First-principles data

Within r2SCAN meta-GGA, the (01-15) surface of Ba3Ta2O8 (R-3m) (ending in O over 2 O) is found to have an outer atoms move out from slab middle (O) of -0.14 Å.

Within HSE06 hybrid DFT, the (110) surface of AgAlO2 (Pna21) (ending in Ag over Ag and O, from the bulk band edges) is found to have an electron affinity of 3.9 eV.

The (211) surface of YCu2O4 (I41/a) (ending in O over YO2) was studied in r2SCAN meta-GGA, where its work function equals 5.1 eV.

Within r2SCAN meta-GGA, the (0001) surface of corundum-type Ti2O3 (R-3c) (ending in Ti over 3 O) is found to have a tensile surface stress averaged over directions of -0.1 N/m.

Within r2SCAN meta-GGA, a dilute Mn solute in CoGa3 (P42/mnm) (remark: it replaces Co; with a chemical potential of -0.75 eV for the replaced atom) is found to have a heat of solution from its element of -0.36 eV.

Within HSE06 hybrid DFT, an Al_Hf-Ta_Hf pair in ferroelectric orthorhombic hafnium dioxide is found to have a binding energy (positive if they attract) (Al_Hf(0) + Ta_Hf(+1) → Al_Hf–Ta_Hf(+1)) of 0.26 eV, a binding energy (positive if they attract) (Al_Hf(-1) + Ta_Hf(+1) → Al_Hf–Ta_Hf(0)) of 0.41 eV, a binding energy (positive if they attract) (Al_Hf(-1) + Ta_Hf(0) → Al_Hf–Ta_Hf(-1)) of 0.08 eV and a binding energy (positive if they attract) (Al_Hf(-1) + Ta_Hf(-1) → Al_Hf–Ta_Hf(-2)) of -0.10 eV.

Within r2SCAN+rVV10 with HSE06 band edges, the F_S defect in ordered GeSe₀.₅S₀.₅ (Pmc2₁) is found to have a transition level above valence band (+1/-1) of 0.84 eV and a transition level below conduction band (+1/-1) of 0.71 eV.

a (101̄1)-oriented ScZr₂N₃ surface (P3̄m1) (half a layer of Sc termination above N) was studied in r2SCAN meta-GGA, where its outer atoms move out from slab middle (Sc) equals -0.13 Å.